the (101)[010] symmetric tilt grain boundary in C11b WSi2, pulled along its normal at 0 K with the lateral lattice held, 24-site bicrystal 3.2 Å across at its narrowest with boundaries 12 Å apart, 450 eV cutoff, strain counted from the clean bicrystal's length, tension positive by RPBE (remark: not fully relaxed) -> normal stress under 15.75% tensile strain 24.1 GPa, normal stress under 16.5% tensile strain 22.8 GPa, normal stress under 18% tensile strain 23.6 GPa
a perfect crystal of fcc Cu, pulled normal to (310) at 0 K with the lateral lattice held and no shear, in its smallest cell, which allows no slip, tension positive by r²SCAN -> normal stress under 33.75% tensile strain 23.9 GPa, normal stress under 34.5% tensile strain 23.9 GPa, normal stress under 36% tensile strain 23.9 GPa, normal stress under 39% tensile strain 23.7 GPa, normal stress under 42% tensile strain 23.4 GPa